Computed values

At the optB86b-vdW level, Mn₃Fe₃Ga₂ (space group C2/m, #12) (biaxially strained by +1.6% in the (010) plane) shows a N(E) within ~0.2 eV of EF of 0.937 states/eV per atom, a spin polarisation of the electronic states near the Fermi level of 1.52 % and a maximum spin magnetic moment on a single atom of 1.930 μ_B.
At the HSE06 level, GaAlSb2 (space group P3m1) shows a calculated band gap Eg of 0.85 eV.
According to PBEsol, NiPdIn₂ (space group C2/m, #12) (in the NiAuIn₂ lattice) has a N(E) within ~0.4 eV of EF of 0.475 states/eV per atom.
At the r2SCAN level, Hf4TiN5 (space group I4/mmm) (+1% biaxial strain in the (001) plane) shows an average volume per atom of 11.3 Å^3/atom.